We ran r2SCAN+U on V2O3 (No. 15) and found that its formation energy is -2.52 eV/atom. In experiments on V2O3 (R-3c), the formation enthalpy is -1230 kJ/mol (298 K).
When HgSO4 (No. 31) is calculated with r2SCAN+D4, the formation energy is -1.17 eV/atom. Measurements on it find a formation enthalpy of -704.17 kJ/mol (298 K).
We ran r2SCAN+U on Li4Mn3O8 (R-3m) and found that its formation energy is -2.09 eV/atom.
When Ca2SrO3 (No. 164) is calculated with HSE06, the formation energy is -2.90 eV/atom.
When MgSnAsP (Cc) is calculated with HSE06, the formation energy is -0.39 eV/atom.
When MoSr5N5 (No. 12) is calculated with r2SCAN+rVV10, the formation energy is -1.02 eV/atom.
We ran r2SCAN+rVV10 on Al2HgS4 (No. 82) and found that its formation energy is -0.99 eV/atom.
When monoclinic CrBiO3 is calculated with r2SCAN, the formation energy is -1.84 eV/atom.
When InScTe2 (No. 166) is calculated with r2SCAN+rVV10, the formation energy is -0.99 eV/atom.
We ran r2SCAN+rVV10 on Zr5Ge2Sb2 (No. 63) and found that its formation energy is -0.93 eV/atom.
We ran r2SCAN on Al4NiSr (No. 51) and found that its formation energy is -0.42 eV/atom.
When Tl5HgTe2 (No. 140) is calculated with r2SCAN, the formation energy is -0.24 eV/atom.
When AuGeTe (P3m1) is calculated with r2SCAN+rVV10, the formation energy is 0.03 eV/atom.
We ran r2SCAN on Al13Fe2 (No. 2) and found that its formation energy is -0.05 eV/atom.
We ran r2SCAN+rVV10 on Mg2SnGeP4 (I-4) and found that its formation energy is -0.39 eV/atom.
We ran HSE06 on TiHfBa2O6 (No. 225) and found that its formation energy is -3.34 eV/atom.
We ran r2SCAN on SnPb4TeS4 (No. 160) and found that its formation energy is -0.57 eV/atom.
When TiHf2O6 (No. 60) is calculated with r2SCAN, the formation energy is -3.62 eV/atom.
When Mn2OF3 (Imma) is calculated with r2SCAN+U, the formation energy is -2.64 eV/atom.
When AlHf4C2 (No. 63) is calculated with r2SCAN, the formation energy is -0.74 eV/atom.
When Mo3K2O10 (No. 15) is calculated with r2SCAN, the formation energy is -2.21 eV/atom.
When AlCo3Fe2 (No. 65) is calculated with r2SCAN, the formation energy is -0.32 eV/atom.
When NiY2 (No. 62) is calculated with r2SCAN, the formation energy is -0.23 eV/atom.
When ordered AgCd0.5Zn0.5 (No. 123) is calculated with r2SCAN, the formation energy is -0.05 eV/atom.